Simulation summary

We ran DFT (PBEsol) on boron monophosphide in P-6m2 and found that its density of states within about 0.2 eV of the Fermi level is 0.307 states/eV per atom, its mean Fermi velocity is 14.31 10⁵ m/s and its energy relative to the zinc blende structure is 1226 meV/atom.

We ran hybrid DFT (HSE06) on Rb2CrF5 in P4/mmm (+4.5% biaxial strain in the (001) plane) and found that its lattice constant a is 6.608 Å, its lattice constant c is 3.855 Å, its density is 3.136 g/cm³, its mean distance to the nearest neighbour is 2.195 Å, its shortest distance from F to its first shell of neighbours is 1.903 Å and its longest distance from F to its first shell of neighbours is 1.928 Å.

We ran optB88-vdW on LaLuV2O8 in I-4m2 and found that its mean electron mass is 1.15 electron masses.

We ran PET-OMat-S (machine-learned potential) on AlIn5P6 in P-31m and found that its bulk modulus is 71 GPa.

We ran PET-MAD-S 1.6 (machine-learned potential) on HfPt2Ga in P63/mmc (remark: without LO-TO splitting) and found that its top optical phonon is 216 cm⁻¹.

When PbTe in P63/mmc (+1.2% biaxial strain in the (11-20) plane) is calculated with DFT (PBEsol), the lowest optical phonon at the zone centre (negative if imaginary) is 19.78 cm⁻¹.

When Ge5C in Imm2 is calculated with DFT (r2SCAN), the density of states within about 0.4 eV of the Fermi level is 0.058 states/eV per atom and the highest zone-centre vibration of the computed cell is 642.4 cm⁻¹.

When bismuth vanadium tetraoxide in C2/m (in the InVO4 lattice) is calculated with LDA+U, the calculated smallest direct gap is 2.098 eV.